{"formula": "dissociation of adsorbed Al(C2H5)F into Al(C2H5)* and F* on Al-terminated RuAl(100)", "xc": "rev-vdW-DF2", "length of the breaking Al-F bond in the transition state [Å]": 3.69, "modulus of the imaginary harmonic frequency of the transition structure on a rigid slab [cm-1]": 45, "net adsorbate charge at the transition state from Bader analysis [e]": -1.34, "zero-point vibrational energy correction to the forward reaction barrier [eV]": -0.05}
{"formula": "surface dissociation step Al(C2H5)F* + * → Al(C2H5)* + F* on Al/Ir-terminated IrAl(110)", "xc": "rev-vdW-DF2", "length of the breaking Al-F bond in the transition state [Å]": 2.53, "modulus of the imaginary harmonic frequency of the transition structure on a rigid slab [cm-1]": 137, "net adsorbate charge at the transition state from Bader analysis [e]": 0.34, "zero-point vibrational energy correction to the forward reaction barrier [eV]": -0.02}
{"formula": "*Al(CH3)F → *Al(CH3) + *F over Rh(211)", "xc": "rev-vdW-DF2", "length of the breaking Al-F bond in the transition state [Å]": 2.56, "modulus of the imaginary harmonic frequency of the transition structure on a rigid slab [cm-1]": 162, "net adsorbate charge at the transition state from Bader analysis [e]": 0.66, "zero-point vibrational energy correction to the forward reaction barrier [eV]": -0.02}
{"formula": "loss of F from Al(N(CH3)2)3F* to form Al(N(CH3)2)3* + F* on the Al-terminated (110) facet of γ-phase TiAl", "xc": "rev-vdW-DF2", "length of the breaking Al-F bond in the transition state [Å]": 2.46, "modulus of the imaginary harmonic frequency of the transition structure on a rigid slab [cm-1]": 95, "net adsorbate charge at the transition state from Bader analysis [e]": -1.60, "zero-point vibrational energy correction to the forward reaction barrier [eV]": -0.08}
{"formula": "dissociation of adsorbed AlH(CH3)2F into AlH(CH3)2* and F* on Al-terminated Al3Ta(110)", "xc": "rev-vdW-DF2", "length of the breaking Al-F bond in the transition state [Å]": 2.51, "modulus of the imaginary harmonic frequency of the transition structure on a rigid slab [cm-1]": 64, "net adsorbate charge at the transition state from Bader analysis [e]": -1.33, "zero-point vibrational energy correction to the forward reaction barrier [eV]": -0.04}
{"formula": "surface dissociation step AlFI* + * → AlI* + F* on Al/Rh-terminated RhAl(110)", "xc": "rev-vdW-DF2", "length of the breaking Al-F bond in the transition state [Å]": 2.52, "modulus of the imaginary harmonic frequency of the transition structure on a rigid slab [cm-1]": 144, "net adsorbate charge at the transition state from Bader analysis [e]": 0.03, "zero-point vibrational energy correction to the forward reaction barrier [eV]": -0.02}
{"formula": "dissociation of adsorbed AlHF2 into AlHF* and F* on Al-terminated Al3Ti(110)", "xc": "rev-vdW-DF2", "length of the breaking Al-F bond in the transition state [Å]": 3.08, "modulus of the imaginary harmonic frequency of the transition structure on a rigid slab [cm-1]": 124, "net adsorbate charge at the transition state from Bader analysis [e]": -1.48, "zero-point vibrational energy correction to the forward reaction barrier [eV]": -0.03}